Simulation summary

## non-crystalline HfO2 with 6.7 surface OH groups per square nanometer, full inhibitor layer of chlorotrimethylsilane (bound by SiMe3Cl + H* → SiC3H9* + HCl), 1.19 nm² cell, 2.5 molecules per nm²
r2SCAN+rVV10 results
remark: this method missed its lab check on layers' densities and losses; one patch of a glass that a learned potential made
mean energy of reaction per molecule: -0.22 eV
reaction energy for refilling the vacancy left by the most weakly bound molecule: -0.06 eV

## α-cristobalite SiO2(101) surface with 4.9 NH2 groups per nm², full inhibitor layer of butanethiol (bound by BuSH + NH2* → C4H9S* + NH3), 1.63 nm² cell, 4.9 molecules per nm²
optB88-vdW//r2SCAN+rVV10 results
remark: r2SCAN+rVV10 missed its lab check on layers' densities and losses; the slab has a lower form; this layer may not form
mean energy of reaction per molecule: -0.37 eV
reaction energy for refilling the vacancy left by the most weakly bound molecule: -0.50 eV

## bare Mo(110) surface, full inhibitor layer of FC6H4NH2 (bound by FC6H4NH2 → C6H5NF* + ½ H2), 1.54 nm² cell, 2.6 molecules per nm²
r2SCAN+rVV10 results
remark: this method missed its lab check on layers' densities and losses; the full layer is bonded otherwise than a lone molecule
mean energy of reaction per molecule: -2.74 eV
reaction energy for refilling the vacancy left by the most weakly bound molecule: -2.01 eV

## bare TiN(100), full inhibitor layer of dichlorodimethylsilane (bound by SiMe2Cl2 → SiC2H6Cl* + Cl*), 1.78 nm² cell, 1.7 molecules per nm²
r2SCAN+rVV10 results
remark: this method missed its lab check on layers' densities and losses; its electronic state is in doubt
mean energy of reaction per molecule: -1.72 eV
reaction energy for refilling the vacancy left by the most weakly bound molecule: -1.69 eV